Computed values

Crystal & Symmetry & Case & Method & Remark & Result \\
\hline
ordered Hf₀.₅Zr₀.₅O₂ & P1̄ & K-on-Hf substitution, atomically ordered alloy & r²SCAN with HSE06 band edges + a polaron self-interaction correction & a charge may not be stable; the host's gap may be too narrow; the carriers probably lie mostly on the host's atoms & (2-/3-) defect level above the top of the valence band 1.75 eV; (2-/3-) defect level below the bottom of the conduction band 3.63 eV \\
monoclinic ordered Ga₀.₁₂₅Al₀.₈₇₅N & Cm & Li-on-Al substitution, ordered compound, not a random alloy, Wyckoff site 2a, 4 × N at d_avg = 1.90 Å & HSE06 & the host's gap may be too narrow & (+/0) defect level above the top of the valence band 0.30 eV; (+/0) defect level below the bottom of the conduction band 4.93 eV; (0/-) defect level above the top of the valence band 1.01 eV; (0/-) defect level below the bottom of the conduction band 4.22 eV \\